At the LC-ωPBE-D3(BJ)/SMD//B3LYP-D4 level, Si-Br bond scission by HF in the halogen-etched Si model cluster Si(SiH3)3-Br in water (3 further explicit waters, etchant at 1 mol/L, associative path) (remark: this method missed its lab check; no saddle was found, so a constrained structure stands in for it) shows a ΔG_TS2 relative to the free reactants (Si-Br breaking, T = 25 °C) of 4.6 kJ/mol. According to LC-ωPBE-D3(BJ)/SMD//B3LYP-D4, OH⁻-induced splitting of InCl2(H2O)-AsH2 (InAs model cluster) at its In–As bond under aqueous conditions (3 further explicit waters, etchant at 1 mol/L, hydrolysis) (remark: this method missed its lab check; in ωB97M-V/SMD it lies below a neighboring minimum, so is no barrier from that side; includes the metal's uptake of water; the metal may hold too few waters) has a ΔG_TS2 relative to the free reactants (In-As breaking, T = 25 °C) of 4.7 kJ/mol. At the LC-ωPBE-D3(BJ)/SMD//B3LYP-D4 level, the aqueous cleavage of the Si-Si bond of Si(OH)3-Si(SiH3)3 (a cluster model of silicon) by OH⁻ (3 further explicit waters, etchant at 1 mol/L, associative path) (remark: this method missed its lab check; in ωB97M-V/SMD it lies below a neighboring minimum, so is no barrier from that side) shows a Gibbs energy change from the separated reactants to transition state 2 (Si–Si bond scission) at 25 °C of 20.8 kJ/mol. At the ωB97M-V/C-PCM//B3LYP-D4 level, the Ge-O cleavage reaction in the wet etch of Ge silicate by aqueous OH⁻ (model cluster GeF3-OSi(OH)3) (3 further explicit waters, etchant at 1 mol/L, associative path) (remark: this method missed its lab check; in ωB97M-V/SMD it lies below a neighboring minimum, so is no barrier from that side) shows a Gibbs free energy of TS2 (2 H transfers) relative to the separated reactants at 25 °C of -75.6 kJ/mol, a ΔG(TS4) vs. separated reactants (2 H transfers, 25 °C) of -102.1 kJ/mol and a Gibbs free energy of TS5 (H transfer) relative to the separated reactants at 25 °C of -108.7 kJ/mol. According to LC-ωPBE-D3(BJ)/SMD//B3LYP-D4, aqueous hydrolysis of the silicon–nitrogen bond by H2O in silicon nitride modeled as the SiF3-NHSiF3 cluster (3 further explicit waters, in pure water, associative path) (remark: this method missed its lab check; in ωB97M-V/SMD it lies below a neighboring minimum, so is no barrier from that side) has a Gibbs energy ΔG of transition state 2 (transfer of hydrogen) relative to the infinitely separated reactants at 25 °C of -23.1 kJ/mol. According to ωB97M-V/C-PCM//B3LYP-D4, the aqueous cleavage of the Hf-O bond of Hf(OH)F2-OHf(OH)3 (a cluster model of HfO2) by H2O2 (keeping its O-O bond) (3 further explicit waters, etchant at 1 mol/L, a path on which the metal first binds the new group) (remark: this method missed its lab check; in ωB97M-V/SMD it lies below a neighboring minimum, so is no barrier from that side; includes the metal's uptake of water; the metal may hold too few waters; forms with a further bridge, which can be much lower, were left out) has a Gibbs energy ΔG of transition state 2 (transfer of hydrogen) relative to the infinitely separated reactants at 25 °C of -159.8 kJ/mol. According to ωB97M-V/SMD//B3LYP-D4, HF2⁻-induced Si–Si cleavage of SiH2(SiH3)-SiH3 in water (cluster model for Si) (6 further explicit waters, etchant at 1 mol/L, associative path) (remark: this method missed its lab check; no saddle was found, so a constrained structure stands in for it) has a Gibbs free energy of TS2 (Si–Si cleavage and H transfer) relative to the separated reactants at 25 °C of 109.1 kJ/mol and a ΔG(TS3) vs. separated reactants (Si–F formation, H transfer, 25 °C) of 111.5 kJ/mol. At the ωB97M-V/C-PCM//B3LYP-D4 level, water attack on cluster-modeled SiGe (GeH2(SiH3)-SiH3) with Ge-Si bond rupture in aqueous solution (4 further explicit waters, in pure water, direct path with no adduct) (remark: this method missed its lab check; in ωB97M-V/SMD it lies below a neighboring minimum, so is no barrier from that side) shows a free-energy change from the separated reactants to the second transition state (Ge–O bond scission accompanied by hydrogen transfer) at 25 °C of 181.7 kJ/mol. At the LC-ωPBE-D3(BJ)/SMD//B3LYP-D4 level, the aqueous cleavage of the Ge-Ge bond of Ge(OGeH3)(GeH3)2-GeH3 (a cluster model of germanium under its native oxide) by HF (3 further explicit waters, etchant at 1 mol/L, direct path with no adduct) (remark: this method missed its lab check; in ωB97M-V/SMD it lies below a neighboring minimum, so is no barrier from that side) shows a Gibbs energy ΔG of transition state 2 (transfer of hydrogen) relative to the infinitely separated reactants at 25 °C of 132.8 kJ/mol. At the r²SCAN-D4/SMD//B3LYP-D4 level, the oxidative attack of Br2 on the Cd–Se bond of the Cd(OH)(H2O)2–SeH cluster model of CdSe in water (3 further explicit waters, etchant at 1 mol/L, multistep oxidation) (remark: this method missed its lab check; no saddle was found, so a constrained structure stands in for it; in ωB97M-V/SMD it lies below a neighboring minimum, so is no barrier from that side; includes the metal's uptake of water; the metal may hold too few waters) shows a Gibbs energy change from the separated reactants to transition state 2 (Br–Br bond scission) at 25 °C of -52.3 kJ/mol. According to PBE0-D3(BJ)/SMD//B3LYP-D4, Ge–Si bond scission in aqueous GeH(SiH3)(OH)-SiH3, a molecular model of SiGe, by H2O with the aid of H3PO4 (3 further explicit waters, etchant at 1 mol/L, direct path with no adduct) (remark: this method missed its lab check; in ωB97M-V/SMD it lies below a neighboring minimum, so is no barrier from that side) has a Gibbs energy ΔG of transition state 2 (transfer of hydrogen) relative to the infinitely separated reactants at 25 °C of 155.1 kJ/mol and a ΔG(TS3, 2 H transfers) vs. separated reactants at 25 °C of 151.4 kJ/mol. At the ωB97M-V/SMD//B3LYP-D4 level, the aqueous cleavage of the Ti-N bond of Ti(NH2)3-NHTi(NH2)3 (a cluster model of a nitrogen-rich nitride of Ti) by HF2⁻ (3 further explicit waters, etchant at 1 mol/L, a path on which the metal first binds the new group) (remark: this method missed its lab check; no saddle was found, so a constrained structure stands in for it; includes the metal's uptake of water; the metal may hold too few waters; forms with a further bridge, which can be much lower, were left out) shows a ΔG_TS2 relative to the free reactants (Ti-N breaking, T = 25 °C) of -337.9 kJ/mol. At the ωB97M-V/SMD//B3LYP-D4 level, the aqueous-phase reaction in which the HO2⁻ anion oxidizes the Si-H bond of a SiH(SiH3)F-H cluster used to model silicon (3 further explicit waters, etchant at 1 mol/L, multistep oxidation) (remark: this method missed its lab check; probably too high, as this functional overestimates saddles with a long O-O bond) shows a ΔG‡ of TS2 for H transfer with O–H formation, Si–H cleavage and O–O cleavage at 25 °C, measured from the separated reactants of 38.9 kJ/mol. At the ωB97M-V/SMD//B3LYP-D4 level, the aqueous cleavage of the Si-O bond of Si(OH)3-OPO(OH)2 (a cluster model of phosphosilicate glass) by water (helped by NH3) (3 further explicit waters, etchant at 1 mol/L, associative path) (remark: this method missed its lab check; in ωB97M-V/SMD it lies below a neighboring minimum, so is no barrier from that side) shows a ΔG_TS2 relative to the free reactants (Si-O breaking, T = 25 °C) of -19.8 kJ/mol. According to r²SCAN-D4/SMD//B3LYP-D4, the aqueous cleavage of the Si-Br bond of SiH2(SiH3)-Br (a cluster model of silicon after a halogen's etch) by F⁻ (3 further explicit waters, etchant at 1 mol/L, associative path) (remark: this method missed its lab check; no saddle was found, so a constrained structure stands in for it) has a ΔG_TS2 relative to the free reactants (Si-Br breaking, T = 25 °C) of -27.7 kJ/mol. At the PBE0-D3(BJ)/SMD//B3LYP-D4 level, the aqueous cleavage of the Ti-N bond of Ti(OH)3-NHTi(OH)3 (a cluster model of the oxidised surface of a nitride of Ti) by acetic acid (3 further explicit waters, etchant at 1 mol/L, a path on which the metal first binds the new group) (remark: this method missed its lab check; no saddle was found, so a constrained structure stands in for it; includes the metal's uptake of water; the metal may hold too few waters; forms with a further bridge, which can be much lower, were left out) shows a ΔG_TS2 relative to the free reactants (Ti-N breaking, T = 25 °C) of -21.0 kJ/mol. According to DLPNO-CCSD(T)/CBS//B3LYP-D4 plus ωB97M-V/SMD solvation, the aqueous cleavage of the Si-Si bond of SiH(NH2)2-SiH3 (a cluster model of silicon-rich nitride) by HF (3 further explicit waters, etchant at 1 mol/L, associative path) (remark: this method missed its lab check; in ωB97M-V/SMD it lies below a neighboring minimum, so is no barrier from that side) has a Gibbs free energy of TS2 (2 H transfers) relative to the separated reactants at 25 °C of 16.5 kJ/mol. According to ωB97M-V/SMD//B3LYP-D4, the oxidative attack of Br2 on the Al–N bond of the Al(OH)2(H2O)–NH2 cluster model of AlN in water (3 further explicit waters, etchant at 1 mol/L, multistep oxidation) (remark: this method missed its lab check; no saddle was found, so a constrained structure stands in for it; includes the metal's uptake of water; the metal may hold too few waters) has a Gibbs energy change from the separated reactants to transition state 2 (Br–Br bond scission) at 25 °C of 32.8 kJ/mol.